Computed values

At the DFT-r2SCAN level, C replacing Si at the Σ3 (112)[1-10] symmetrical tilt grain boundary in C1 CoSi2 (ground-state solute position, one solute per 1.04 nm² of boundary) shows a shortest C-Co distance from the solute of 1.88 Å, a shortest C-Si distance from the solute of 2.30 Å, a Bader charge of the C solute of -0.95 e and a Voronoi volume of the C solute of 10.0 Å³.